[HSE] Zr2GeSiS2 (P-4m2): calculated bandgap energy = 0.00 eV
[HSE] ScAlB2N4 (P3m1), 1 + 1 superlattice: calculated bandgap energy = 3.11 eV
[GLLB-SC] BaFCl (P4/nmm): calculated bandgap energy = 9.36 eV
[HSE06@PBE] PtCs2C2 (P-3m1): calculated bandgap energy = 2.04 eV